Relaxed structures from a DFT study of these cases:
- a Ga vacancy with added 2 H near the interface of Al2O3 on GaN(0001)
- a Ga vacancy near the interface of Al2O3 on GaN(0001)

They can include metastable forms and reference structures, such as a clean host or a free molecule. Learned potentials proposed many of the starting structures, and made any amorphous part.

A periodic cell (Al52Ga74H6N75O79, charge -1), relaxed in r2SCAN:
286
Lattice="11.4785 0 0 -0.4415 11.47 0 -0.3313 -0.3754 23.6772" pbc="T T T"
N 7.851 5.514 0.034
N 0.783 10.102 0.021
N 8.729 2.469 0.101
N 2.521 4.019 0.089
N 10.942 4.807 0.09
N 6.951 8.565 0.141
N 6.529 0.186 0.223
N 0.326 1.703 0.18
N 4.739 6.278 0.16
N 1.676 7.078 0.242
N 3.897 9.378 0.183
N 10.033 7.849 0.288
N 9.141 10.896 0.287
Ga 5.15 1.499 0.671
Ga 2.15 2.206 0.7
Ga 10.465 3.034 0.749
Ga 7.347 3.754 0.669
Ga 2.534 10.64 0.739
Ga 8.289 0.748 0.847
Ga 4.306 4.484 0.756
Ga 1.206 5.259 0.79
Ga 9.57 6.016 0.793
Ga 6.545 6.762 0.771
Ga 3.471 7.585 0.815
Ga 0.333 8.372 0.826
Ga 5.66 9.842 0.823
Ga 10.956 11.352 0.79
Ga 8.671 9.09 0.887
N 5.175 1.463 2.657
N 2.105 2.224 2.663
N 10.491 2.998 2.704
N 7.386 3.75 2.669
N 4.3 4.511 2.713
N 1.217 5.286 2.732
N 9.604 6.036 2.743
N 6.519 6.808 2.728
N 3.427 7.583 2.746
N 2.531 10.643 2.695
N 10.944 11.396 2.73
N 8.274 0.715 2.771
N 0.345 8.352 2.755
N 8.71 9.107 2.802
N 5.638 9.876 2.755
Ga 3.421 0.955 3.344
Ga 0.344 1.725 3.341
Ga 5.631 3.234 3.334
Ga 6.494 0.205 3.369
Ga 8.719 2.507 3.364
Ga 2.537 4 3.358
Ga 10.934 4.774 3.384
Ga 7.833 5.521 3.357
Ga 4.751 6.297 3.36
Ga 1.661 7.069 3.397
Ga 10.054 7.825 3.392
Ga 6.943 8.59 3.408
Ga 3.855 9.379 3.375
Ga 0.791 10.129 3.405
Ga 9.165 10.902 3.384
N 6.502 0.204 5.317
N 3.413 0.965 5.29
N 0.339 1.73 5.295
N 8.733 2.492 5.322
N 5.635 3.246 5.293
N 2.531 4.012 5.316
N 10.936 4.777 5.337
N 7.841 5.539 5.308
N 4.749 6.313 5.31
N 1.654 7.072 5.332
N 10.054 7.835 5.328
N 6.952 8.612 5.346
N 3.852 9.379 5.312
N 0.774 10.133 5.333
N 9.164 10.904 5.327
Ga 11.381 -0.057 5.926
Ga 7.398 3.761 5.947
Ga 4.306 4.524 5.924
Ga 6.52 6.818 5.946
Ga 8.274 0.7 5.956
Ga 5.167 1.468 5.957
Ga 2.1 2.224 5.965
Ga 10.503 2.993 5.971
Ga 1.219 5.299 5.994
Ga 9.607 6.059 5.967
Ga 3.415 7.598 5.954
Ga 8.739 9.109 5.967
Ga 5.61 9.889 5.968
Ga 2.526 10.654 6.031
Ga 0.338 8.36 6.054
N 11.339 -0.005 7.879
N 8.286 0.686 7.914
N 5.184 1.496 7.906
N 2.102 2.23 7.932
N 10.516 2.975 7.937
N 7.411 3.759 7.9
N 4.315 4.539 7.873
N 9.585 6.031 7.913
N 6.532 6.832 7.89
N 3.418 7.599 7.901
N 0.312 8.292 7.937
N 8.756 9.104 7.917
N 5.633 9.894 7.914
N 2.58 10.692 7.909
N 1.224 5.274 7.965
H 0.136 10.768 8.113
Ga 6.494 0.216 8.541
Ga 8.734 2.47 8.524
Ga 5.634 3.264 8.497
Ga 2.571 4.005 8.531
Ga 7.837 5.551 8.541
Ga 4.752 6.339 8.477
Ga 6.973 8.636 8.501
Ga 3.801 9.418 8.518
Ga 3.409 0.919 8.56
Ga 0.364 1.711 8.609
Ga 10.905 4.785 8.561
Ga 1.636 7.131 8.552
Ga 10.101 7.817 8.564
Ga 9.178 10.88 8.559
H 0.884 9.905 9.69
N 5.633 3.282 10.444
N 4.78 6.349 10.406
N 6.994 8.686 10.44
N 6.476 0.268 10.516
N 8.738 2.468 10.468
N 2.605 3.995 10.509
N 10.874 4.768 10.549
N 7.808 5.551 10.507
N 10.061 7.766 10.541
N 3.855 9.395 10.484
N 9.221 10.907 10.511
N 3.394 0.963 10.56
N 0.345 1.658 10.621
N 1.695 7.046 10.567
N 0.814 10.018 10.71
Ga 7.405 3.745 11.027
Ga 1.224 5.239 10.991
Ga 5.632 9.925 11.05
Ga 5.138 1.551 11.122
Ga 10.47 2.959 11.119
Ga 4.378 4.597 11.06
Ga 6.514 6.891 11.055
Ga 3.481 7.609 11.08
Ga 8.778 9.125 11.073
Ga 8.281 0.686 11.162
Ga 2.104 2.247 11.184
Ga 2.575 10.64 11.208
Ga -0.083 -0.166 11.295
Ga 9.523 6.041 11.267
Ga 0.324 8.215 11.263
H 8.312 0.633 12.697
O 1.145 5.028 12.833
O 6.599 7.4 12.821
O 7.351 3.404 12.866
O 4.795 4.834 12.912
O 3.87 7.517 12.89
O 9.082 9.012 12.912
O 5.355 9.958 12.882
O 4.749 2.087 12.954
O 1.887 2.462 13.108
O 10.418 3.014 13.052
O 8.998 6.16 13.116
O -0.241 10.782 13.103
O 2.6 10.901 13.099
O 0.237 7.916 13.171
Al 5.704 3.446 13.744
Al 8.158 7.709 13.65
Al 0.534 3.584 13.782
Al 5.322 8.338 13.804
Al 8.77 2.919 13.88
Al 3.995 6.085 13.928
Al 0.837 6.412 13.899
Al 4.192 10.781 13.957
Al 3.338 2.214 14.107
Al 10.576 9.254 14.053
Al 1.137 11.237 14.314
O 8.667 1.34 14.73
O -0.371 5.439 14.736
O 2.405 6.219 14.776
O 5.519 0.478 14.946
Al 9.329 5.772 14.91
O 6.969 8.616 14.859
O 4.145 3.589 14.972
O 5.102 6.839 15.043
O 4.248 9.357 14.994
O 9.59 7.672 15.097
O 3.062 0.802 15.183
O 0.418 0.88 15.161
O 6.685 2.983 15.213
O 9.024 4.021 15.187
O 0.743 9.726 15.243
O 9.466 10.262 15.218
Al 10.151 0.517 15.364
O 0.863 3.427 15.522
Al 7.028 1.156 15.556
O 7.521 5.917 15.648
Al 7.997 9.611 15.947
Al 6.509 7.303 16.127
Al 7.496 4.209 16.31
Al 4.484 0.838 16.489
Al -0.12 4.812 16.45
Al 2.35 6.421 16.545
O 7.255 11.074 16.524
Al 0.548 1.997 16.663
Al 4.348 3.939 16.71
Al 4.024 9.102 16.683
O 10.294 1.356 16.887
O 9.741 5.77 16.944
O 2.507 8.173 16.856
Al 0.984 9.193 16.893
O 0.74 6.203 17.019
Al 9.641 7.55 17.02
O 7.981 8.245 17.095
O 6.142 1.41 17.162
O 3.82 2.356 17.287
O 5.309 8.022 17.344
O 5.928 4.499 17.358
O 3.272 5.196 17.416
O 10.799 8.857 17.414
O 3.944 10.735 17.423
O -0.216 3.478 17.667
O 8.484 3.776 17.794
Al 7.157 0.359 18.05
O 1.487 1.391 18.099
Al 9.608 2.458 18.069
O 1.563 9.888 18.48
Al 9.078 5.327 18.675
O 8.481 1.18 18.769
Al 3.288 2.331 18.967
O 9.718 7.208 18.984
Al 5.062 7.666 19.066
Al 10.258 9.273 19.096
Al 1.503 -0.002 19.212
Al 5.892 4.636 19.182
O 5.889 10.789 19.215
O 2.1 3.673 19.333
O 8.664 10.096 19.329
Al 4.071 10.657 19.338
O -0.649 10.992 19.297
Al 2.921 5.305 19.367
O 4.644 6.005 19.429
O 3.736 8.813 19.388
Al 0.27 3.445 19.454
O 1.686 6.644 19.485
O 3.385 0.615 19.589
O 10.549 2.139 19.605
O 10.647 4.929 19.599
Al 1.934 8.449 19.644
Al 9.836 0.466 19.689
O 4.793 3.282 19.667
O 7.531 5.214 19.69
Al -0.187 6.654 19.81
O 6.487 8.093 19.932
Al 7.093 9.688 19.855
O 0.112 8.506 20.064
O 1.563 -0.259 21.13
O 6.711 2.081 21.339
O 0.54 3.612 21.343
O 3.042 5.123 21.299
O 3.966 10.625 21.305
O 9.28 0.606 21.418
O 3.395 2.291 21.547
O 5.8 4.778 21.531
O 2.033 8.674 21.46
Al 5.228 2.95 21.554
O 8.935 3.86 21.585
Al 7.594 5.139 21.639
O 10.81 6.365 21.576
O 7.22 9.76 21.625
Al 3.156 0.465 21.669
O 8.019 6.929 21.716
O 4.813 7.65 21.731
O 10.011 9.274 21.728
Al 0.461 9.604 21.752
Al 8.331 2.132 21.888
Al 2.232 3.645 21.889
Al 10.591 4.548 21.858
Al 6.62 8.07 21.884
Al 4.468 5.9 21.975
Al 3.655 9.014 22.012
Al 9.625 7.539 22.142
Al 8.74 10.47 22.153
H -0.021 1.309 22.836
H 6.234 -0.215 22.879
H 1.333 6.728 22.899
N 3.084 0.522 23.641
N 5.25 2.88 23.645

A periodic cell (Al52Ga74H6N75O79, charge -1), relaxed in r2SCAN:
286
Lattice="11.4785 0 0 -0.4415 11.47 0 -0.3313 -0.3754 23.6772" pbc="T T T"
N 7.845 5.506 0.024
N 0.783 10.093 0.027
N 8.727 2.46 0.09
N 2.521 4.009 0.075
N 10.937 4.795 0.065
N 4.739 6.27 0.146
N 6.951 8.558 0.134
N 6.533 0.18 0.21
N 0.324 1.689 0.177
N 1.672 7.07 0.239
N 3.896 9.374 0.178
N 10.031 7.84 0.29
N 9.145 10.891 0.286
Ga 5.154 1.492 0.653
Ga 2.148 2.199 0.681
Ga 10.463 3.026 0.731
Ga 7.344 3.744 0.652
Ga 4.305 4.477 0.738
Ga 2.534 10.633 0.734
Ga 8.29 0.743 0.839
Ga 1.2 5.243 0.762
Ga 9.566 5.999 0.769
Ga 6.543 6.756 0.756
Ga 3.474 7.577 0.794
Ga 0.331 8.364 0.82
Ga 5.663 9.838 0.808
Ga 10.958 11.341 0.795
Ga 8.667 9.087 0.874
N 5.184 1.456 2.638
N 2.103 2.215 2.646
N 10.49 2.986 2.691
N 7.386 3.738 2.654
N 4.3 4.505 2.699
N 1.212 5.263 2.707
N 9.597 6.013 2.721
N 6.518 6.803 2.716
N 3.429 7.573 2.728
N 5.643 9.872 2.742
N 2.526 10.634 2.704
N 10.957 11.377 2.748
N 8.28 0.706 2.765
N 0.342 8.335 2.767
N 8.708 9.105 2.793
Ga 3.431 0.961 3.317
Ga 0.347 1.723 3.335
Ga 5.632 3.229 3.32
Ga 2.542 3.987 3.337
Ga 7.822 5.507 3.337
Ga 4.752 6.288 3.35
Ga 1.672 7.035 3.35
Ga 10.03 7.801 3.344
Ga 6.497 0.201 3.361
Ga 8.718 2.5 3.356
Ga 10.93 4.76 3.368
Ga 6.942 8.584 3.399
Ga 3.866 9.367 3.352
Ga 0.795 10.101 3.399
Ga 9.167 10.896 3.385
N 6.506 0.203 5.308
N 3.455 1.02 5.253
N 0.34 1.767 5.288
N 8.732 2.49 5.315
N 5.641 3.256 5.276
N 2.55 3.99 5.295
N 10.931 4.782 5.325
N 7.807 5.521 5.287
N 4.741 6.318 5.299
N 1.683 6.997 5.283
N 9.981 7.783 5.279
N 6.962 8.609 5.336
N 3.869 9.372 5.284
N 9.175 10.905 5.329
N 0.834 10.312 5.359
Ga 7.389 3.75 5.95
Ga 4.314 4.527 5.923
Ga 6.51 6.82 5.945
Ga 11.342 0.033 5.968
Ga 8.27 0.701 5.962
Ga 5.196 1.493 5.959
Ga 2.111 2.22 5.971
Ga 10.492 3.004 5.978
Ga 1.241 5.215 5.997
Ga 9.54 5.996 5.967
Ga 3.417 7.604 5.955
Ga 8.736 9.117 5.978
Ga 5.627 9.885 5.97
Ga 2.678 10.743 6.001
Ga 0.209 7.881 6.056
H 0.779 9.698 6.183
N 0.288 8.205 7.845
N 2.636 10.718 7.848
N 11.34 0.002 7.903
N 8.285 0.691 7.912
N 5.188 1.509 7.9
N 2.098 2.232 7.926
N 10.511 2.981 7.933
N 7.408 3.764 7.895
N 4.312 4.545 7.867
N 9.571 6.031 7.904
N 6.528 6.837 7.883
N 3.412 7.607 7.888
N 8.759 9.114 7.914
N 5.638 9.896 7.906
N 1.225 5.267 7.955
H 0.13 10.793 8.218
Ga 6.489 0.222 8.546
Ga 8.731 2.475 8.534
Ga 5.632 3.271 8.508
Ga 2.573 4.003 8.546
Ga 4.748 6.346 8.481
Ga 6.971 8.641 8.51
Ga 3.793 9.429 8.527
Ga 3.406 0.925 8.575
Ga 0.362 1.721 8.639
Ga 10.899 4.789 8.568
Ga 7.825 5.553 8.553
Ga 1.649 7.133 8.572
Ga 10.079 7.825 8.586
Ga 9.177 10.892 8.59
N 5.627 3.291 10.447
N 4.772 6.36 10.404
N 6.987 8.695 10.441
N 6.466 0.278 10.512
N 8.73 2.482 10.471
N 2.597 4.008 10.513
N 10.865 4.782 10.545
N 7.803 5.563 10.508
N 10.057 7.78 10.533
N 3.844 9.409 10.476
N 9.202 10.927 10.526
N 3.385 0.972 10.553
N 0.334 1.682 10.626
N 1.685 7.059 10.552
N 0.779 10.053 10.692
Ga 7.399 3.756 11.036
Ga 1.213 5.259 10.995
Ga 5.613 9.935 11.047
Ga 5.122 1.553 11.124
Ga 10.465 2.969 11.128
Ga 4.37 4.607 11.065
Ga 6.506 6.902 11.059
Ga 3.467 7.629 11.077
Ga 8.776 9.141 11.081
Ga 8.27 0.696 11.171
Ga 2.094 2.251 11.191
Ga 0.344 8.324 11.216
Ga 2.476 10.626 11.167
Ga 9.525 6.063 11.268
Ga -0.493 11.277 11.294
H 8.266 0.67 12.705
O 1.131 5.049 12.833
O 6.594 7.401 12.825
O 7.35 3.421 12.872
O 4.786 4.842 12.913
O 3.862 7.519 12.885
O 9.065 9.022 12.917
O 5.353 9.956 12.879
O 4.748 2.098 12.953
O 1.885 2.483 13.113
O 10.414 3.029 13.059
O 8.99 6.163 13.111
O 2.595 10.943 13.104
O 0.209 7.933 13.171
O -0.31 10.848 13.175
Al 5.7 3.454 13.745
Al 8.154 7.714 13.655
Al 0.532 3.603 13.787
Al 5.314 8.341 13.801
Al 8.766 2.917 13.886
Al 3.978 6.091 13.928
Al 0.816 6.44 13.892
Al 4.181 10.783 13.942
Al 10.576 9.278 14.035
Al 3.337 2.214 14.105
Al 1.578 -0.224 14.315
O 8.676 1.335 14.736
O -0.378 5.452 14.742
O 2.388 6.23 14.776
O 5.518 0.472 14.938
Al 9.319 5.771 14.902
O 6.959 8.614 14.866
O 4.145 3.596 14.971
O 5.088 6.84 15.043
O 4.236 9.359 14.985
O 9.559 7.658 15.104
O 3.064 0.825 15.202
O 0.441 0.888 15.202
O 6.688 2.978 15.21
O 9.023 4.021 15.194
O 9.467 10.251 15.245
O 0.759 9.734 15.251
Al 10.172 0.508 15.355
Al 7.028 1.147 15.549
O 0.852 3.441 15.531
O 7.509 5.91 15.652
Al 7.989 9.607 15.953
Al 6.498 7.299 16.125
Al 7.491 4.204 16.31
Al 4.48 0.84 16.477
Al -0.131 4.815 16.451
Al 2.338 6.419 16.544
O 7.239 11.067 16.526
Al 0.544 2.006 16.673
Al 4.342 3.94 16.707
Al 4.017 9.102 16.671
O 10.29 1.351 16.89
O 2.503 8.169 16.868
Al 0.983 9.195 16.892
O 9.734 5.767 16.959
O 0.736 6.193 17.042
Al 9.629 7.547 17.012
O 7.971 8.243 17.107
O 6.135 1.411 17.155
O 3.815 2.359 17.287
O 5.3 8.022 17.343
O 5.921 4.496 17.358
O 3.269 5.199 17.419
O 10.801 8.841 17.415
O 3.941 10.733 17.421
O -0.229 3.481 17.674
O 8.474 3.771 17.801
Al 7.144 0.358 18.044
O 1.485 1.418 18.135
Al 9.596 2.45 18.065
O 1.562 9.891 18.483
Al 9.073 5.323 18.677
O 8.47 1.171 18.77
Al 3.262 2.323 18.953
O 9.716 7.204 18.997
Al 5.058 7.664 19.061
Al 10.257 9.265 19.089
Al 1.498 -0.004 19.217
Al 5.884 4.63 19.176
O 5.885 10.785 19.215
O 2.095 3.678 19.342
O 8.666 10.089 19.337
Al 4.067 10.653 19.328
O -0.651 10.988 19.291
Al 2.915 5.306 19.359
O 4.64 6.004 19.437
O 3.734 8.81 19.4
Al 0.266 3.428 19.45
O 1.682 6.645 19.491
O 3.381 0.608 19.593
O 10.535 2.133 19.606
O 10.637 4.918 19.626
Al 1.932 8.448 19.641
Al 9.83 0.458 19.68
O 4.784 3.277 19.666
O 7.522 5.214 19.689
Al -0.187 6.652 19.807
Al 7.09 9.684 19.848
O 6.482 8.089 19.931
O 0.11 8.508 20.068
O 1.557 -0.264 21.135
O 6.704 2.067 21.335
O 0.535 3.589 21.341
O 3.035 5.122 21.298
O 3.968 10.623 21.306
O 9.28 0.599 21.415
O 3.393 2.282 21.549
Al 5.223 2.941 21.535
O 5.797 4.768 21.527
O 2.03 8.67 21.463
O 8.923 3.851 21.577
Al 7.588 5.133 21.625
O 10.819 6.366 21.58
O 7.22 9.754 21.622
Al 3.156 0.458 21.659
O 8.02 6.922 21.716
O 4.814 7.646 21.733
O 10.013 9.268 21.739
Al 0.457 9.596 21.747
Al 10.585 4.542 21.82
Al 8.327 2.123 21.873
Al 2.23 3.636 21.869
Al 6.621 8.064 21.872
Al 4.467 5.894 21.956
Al 3.655 9.011 22.001
Al 9.626 7.533 22.138
Al 8.74 10.465 22.147
H -0.028 1.284 22.833
H 6.241 -0.221 22.866
H 1.322 6.727 22.896
N 3.084 0.512 23.638
N 5.248 2.873 23.635

A periodic cell (Al52Ga74H6N75O79, net moment 1 μB), relaxed in r2SCAN:
286
Lattice="11.4785 0 0 -0.4415 11.47 0 -0.3313 -0.3754 23.6772" pbc="T T T"
N 7.851 5.514 0.037
N 0.784 10.103 0.025
N 8.729 2.47 0.101
N 2.522 4.019 0.09
N 10.941 4.808 0.089
N 6.953 8.564 0.143
N 6.53 0.187 0.222
N 0.326 1.704 0.18
N 4.741 6.277 0.16
N 1.676 7.078 0.242
N 3.897 9.378 0.184
N 10.033 7.849 0.291
N 9.141 10.896 0.29
Ga 5.152 1.5 0.662
Ga 2.149 2.208 0.691
Ga 10.465 3.036 0.743
Ga 7.348 3.755 0.663
Ga 2.534 10.64 0.732
Ga 8.29 0.75 0.842
Ga 4.307 4.484 0.75
Ga 1.205 5.259 0.784
Ga 9.57 6.016 0.789
Ga 6.546 6.762 0.766
Ga 3.472 7.583 0.807
Ga 0.333 8.371 0.821
Ga 5.663 9.842 0.815
Ga 10.956 11.353 0.784
Ga 8.672 9.09 0.884
N 5.178 1.464 2.656
N 2.104 2.226 2.662
N 10.492 3 2.703
N 7.388 3.751 2.671
N 4.3 4.511 2.714
N 1.217 5.287 2.732
N 9.606 6.038 2.745
N 6.521 6.807 2.729
N 3.428 7.58 2.744
N 2.533 10.643 2.699
N 10.943 11.398 2.73
N 8.275 0.716 2.77
N 0.347 8.353 2.756
N 8.713 9.108 2.804
N 5.643 9.876 2.753
Ga 3.424 0.962 3.322
Ga 0.343 1.728 3.333
Ga 5.634 3.237 3.326
Ga 2.537 4.003 3.349
Ga 6.497 0.206 3.358
Ga 8.72 2.509 3.357
Ga 10.934 4.774 3.378
Ga 7.836 5.521 3.352
Ga 4.754 6.294 3.352
Ga 1.662 7.067 3.388
Ga 10.055 7.824 3.386
Ga 6.947 8.587 3.399
Ga 3.863 9.373 3.35
Ga 0.786 10.131 3.385
Ga 9.163 10.904 3.376
N 6.503 0.204 5.315
N 3.415 0.969 5.285
N 0.338 1.732 5.295
N 8.733 2.493 5.321
N 5.636 3.246 5.293
N 2.531 4.011 5.315
N 10.937 4.778 5.336
N 7.845 5.541 5.308
N 4.752 6.312 5.309
N 1.656 7.073 5.332
N 10.061 7.839 5.332
N 6.957 8.611 5.344
N 3.861 9.373 5.303
N 0.772 10.137 5.333
N 9.164 10.906 5.325
Ga 11.371 -0.048 5.92
Ga 8.274 0.705 5.949
Ga 5.174 1.471 5.941
Ga 7.401 3.764 5.942
Ga 4.307 4.523 5.917
Ga 6.524 6.816 5.941
Ga 3.419 7.587 5.942
Ga 5.622 9.889 5.95
Ga 2.532 10.65 5.917
Ga 2.094 2.229 5.956
Ga 10.501 2.996 5.967
Ga 1.218 5.297 5.986
Ga 9.609 6.06 5.963
Ga 0.342 8.357 6.039
Ga 8.742 9.112 5.961
N 2.735 10.719 7.835
N 11.332 -0.003 7.879
N 8.275 0.692 7.911
N 5.168 1.479 7.901
N 2.088 2.229 7.931
N 10.513 2.977 7.936
N 7.408 3.762 7.898
N 4.31 4.53 7.869
N 9.599 6.051 7.913
N 6.533 6.833 7.888
N 3.421 7.586 7.895
N 0.345 8.334 7.938
N 8.758 9.113 7.915
N 5.629 9.899 7.906
N 1.218 5.282 7.962
H 0.068 10.722 8.128
Ga 8.731 2.475 8.527
Ga 5.634 3.267 8.499
Ga 2.564 4.015 8.534
Ga 7.845 5.557 8.542
Ga 4.761 6.322 8.479
Ga 6.982 8.628 8.504
Ga 3.865 9.345 8.546
Ga 6.497 0.219 8.551
Ga 3.409 0.995 8.599
Ga 0.348 1.715 8.624
Ga 10.901 4.787 8.566
Ga 1.641 7.123 8.562
Ga 10.11 7.836 8.571
Ga 9.161 10.89 8.565
H 0.839 9.87 9.7
N 5.628 3.276 10.44
N 4.779 6.346 10.405
N 6.991 8.688 10.437
N 6.469 0.267 10.518
N 8.734 2.468 10.468
N 2.602 3.993 10.507
N 10.871 4.769 10.549
N 7.808 5.552 10.504
N 10.065 7.77 10.539
N 3.851 9.39 10.483
N 9.216 10.909 10.512
N 3.383 0.96 10.562
N 0.339 1.657 10.626
N 1.693 7.048 10.565
N 0.808 10.016 10.714
Ga 7.401 3.746 11.03
Ga 1.22 5.238 10.997
Ga 5.137 1.552 11.139
Ga 10.463 2.962 11.13
Ga 4.376 4.593 11.066
Ga 6.513 6.889 11.062
Ga 3.479 7.597 11.093
Ga 8.777 9.126 11.082
Ga 5.636 9.925 11.065
Ga 8.277 0.689 11.17
Ga 2.091 2.254 11.205
Ga 2.57 10.632 11.223
Ga -0.092 -0.165 11.31
Ga 9.522 6.042 11.273
Ga 0.321 8.209 11.285
H 8.3 0.625 12.703
O 1.153 5.035 12.832
O 6.6 7.408 12.819
O 7.343 3.397 12.862
O 4.797 4.834 12.91
O 3.871 7.516 12.893
O 9.084 9.008 12.913
O 5.343 9.961 12.885
O 4.735 2.088 12.952
O 1.877 2.469 13.112
O 10.411 3.017 13.053
O 8.998 6.158 13.114
O -0.242 10.778 13.106
O 2.595 10.892 13.095
O 0.241 7.91 13.177
Al 8.159 7.707 13.659
Al 5.7 3.443 13.751
Al 0.517 3.606 13.798
Al 5.323 8.341 13.816
Al 8.76 2.916 13.887
Al 3.999 6.083 13.934
Al 0.843 6.41 13.912
Al 4.183 10.788 13.971
Al 3.326 2.219 14.117
Al 10.574 9.247 14.071
Al 1.132 11.233 14.323
O 8.668 1.333 14.728
O -0.367 5.41 14.722
O 2.412 6.217 14.779
O 5.523 0.483 14.946
Al 9.333 5.766 14.915
O 6.972 8.618 14.861
O 4.147 3.592 14.971
O 5.107 6.841 15.041
O 4.248 9.36 14.999
O 9.604 7.667 15.093
O 3.068 0.787 15.171
O 0.419 0.874 15.17
O 6.691 2.982 15.21
O 9.023 4.017 15.189
O 0.738 9.716 15.241
O 9.463 10.26 15.222
Al 10.15 0.515 15.372
O 0.874 3.422 15.53
Al 7.032 1.154 15.562
O 7.524 5.919 15.641
Al 7.994 9.613 15.956
Al 6.514 7.302 16.133
Al 7.496 4.21 16.311
Al 4.491 0.839 16.494
Al -0.115 4.811 16.455
Al 2.355 6.425 16.548
O 7.255 11.077 16.532
Al 0.548 1.997 16.671
Al 4.347 3.94 16.712
Al 4.028 9.105 16.691
O 10.293 1.361 16.891
O 9.745 5.766 16.936
O 2.511 8.175 16.857
Al 0.984 9.188 16.895
O 0.735 6.221 16.993
Al 9.648 7.547 17.023
O 7.985 8.239 17.092
O 6.144 1.415 17.164
O 3.816 2.355 17.279
O 5.312 8.021 17.346
O 5.928 4.503 17.353
O 3.268 5.194 17.418
O 10.798 8.86 17.414
O 3.947 10.738 17.427
O -0.213 3.481 17.672
O 8.484 3.779 17.795
Al 7.156 0.364 18.058
O 1.494 1.394 18.105
Al 9.606 2.46 18.074
O 1.563 9.887 18.48
Al 9.079 5.328 18.677
O 8.481 1.183 18.775
Al 3.279 2.328 18.959
O 9.72 7.2 18.979
Al 5.064 7.666 19.069
Al 10.26 9.28 19.094
Al 1.505 -0.003 19.214
Al 5.891 4.636 19.179
O 5.89 10.791 19.22
O 2.1 3.673 19.339
O 8.665 10.097 19.332
Al 4.073 10.658 19.342
O -0.648 10.996 19.296
Al 2.92 5.305 19.37
O 4.643 6.005 19.431
O 3.737 8.813 19.39
Al 0.271 3.444 19.46
O 1.682 6.643 19.477
O 3.386 0.615 19.593
O 10.55 2.14 19.608
O 10.646 4.928 19.606
Al 1.934 8.448 19.644
Al 9.837 0.468 19.692
O 4.79 3.281 19.662
O 7.529 5.215 19.689
Al -0.188 6.655 19.813
O 6.488 8.094 19.934
Al 7.094 9.69 19.858
O 0.11 8.507 20.065
O 1.564 -0.261 21.133
O 6.709 2.078 21.341
O 0.539 3.61 21.348
O 3.04 5.127 21.301
O 3.967 10.625 21.309
O 9.282 0.607 21.421
Al 5.227 2.948 21.545
O 5.8 4.774 21.532
O 2.032 8.671 21.461
O 3.398 2.292 21.553
O 8.933 3.86 21.586
Al 7.593 5.138 21.633
O 10.812 6.367 21.58
O 7.221 9.76 21.629
Al 3.158 0.466 21.665
O 8.02 6.928 21.719
O 4.815 7.65 21.734
O 10.013 9.274 21.734
Al 0.46 9.602 21.75
Al 8.33 2.132 21.884
Al 2.233 3.645 21.885
Al 10.589 4.549 21.853
Al 6.622 8.07 21.881
Al 4.47 5.899 21.971
Al 3.655 9.013 22.009
Al 9.625 7.54 22.142
Al 8.741 10.471 22.152
H -0.022 1.31 22.835
H 6.236 -0.214 22.878
H 1.332 6.729 22.899
N 3.085 0.523 23.644
N 5.251 2.881 23.648
